Computed values

According to MACE-MPA-0 (machine-learned potential), Cu3Sn2Bi in P63/mmc has a lowest zone-centre optic mode frequency (negative when imaginary) of 33.83 cm^-1.
According to GGA-PBEsol, AlCoNb in Pnma, orthorhombic has a lowest zone-centre optic mode frequency (negative when imaginary) of 89.75 cm^-1.
At the EAM (force field) level, Au5Pd4 in Immm, orthorhombic shows a lowest zone-centre optic mode frequency (negative when imaginary) of 50.97 cm^-1.
At the SevenNet-l3i5 (machine-learned potential) level, Mg5Ga4Al4 in I4/m shows a lowest zone-centre optic mode frequency (negative when imaginary) of 63.27 cm^-1.
According to GGA-PBEsol, Cs2VCl4Br2 in I4/mmm has a lowest zone-centre optic mode frequency (negative when imaginary) of 41.46 cm^-1.
At the PET-OMAD-S (machine-learned potential) level, Zr2HfAl4C6 in R-3m, rhombohedral shows a lowest zone-centre optic mode frequency (negative when imaginary) of 93.33 cm^-1.
At the PET-OMAD-S (machine-learned potential) level, Cu4PdY5 in P4/mmm, tetragonal shows a lowest zone-centre optic mode frequency (negative when imaginary) of 43.64 cm^-1.
At the GGA-PBEsol level, Sr2MgS3 in P-3m1 shows a lowest zone-centre optic mode frequency (negative when imaginary) of 90.99 cm^-1.
According to SevenNet-0 (machine-learned potential), Au2RhSc in I4/mmm, tetragonal (remark: doubtful: it relaxed to a cell whose proportions differ from the given one's by over 8%) has a lowest zone-centre optic mode frequency (negative when imaginary) of 44.87 cm^-1.
At the PET-OMat-S (machine-learned potential) level, Ru5Nb in Cmmm, orthorhombic shows a lowest zone-centre optic mode frequency (negative when imaginary) of 102.3 cm^-1.
At the GGA-PBEsol level, Ag2Ca3Ba2 in C2/m, monoclinic shows a lowest zone-centre optic mode frequency (negative when imaginary) of 47.41 cm^-1.
According to SevenNet-0 (machine-learned potential), Ru2NiCuAl4 in I4mm has a lowest zone-centre optic mode frequency (negative when imaginary) of 97.66 cm^-1.
At the GGA-PBEsol level, MoMnIrSi in F-43m shows a lowest zone-centre optic mode frequency (negative when imaginary) of 199.8 cm^-1.
At the PET-MAD-S 1.6 (machine-learned potential) level, Pd8Pt3Mg2 in P-1, triclinic shows a lowest zone-centre optic mode frequency (negative when imaginary) of 70.80 cm^-1.
At the PET-OMat-S (machine-learned potential) level, Zn3Sc4Si in R-3m, rhombohedral shows a lowest zone-centre optic mode frequency (negative when imaginary) of 91.08 cm^-1.
According to MACE-MPA-0 (machine-learned potential), Ta3Te4 in P63/m has a lowest zone-centre optic mode frequency (negative when imaginary) of 39.56 cm^-1.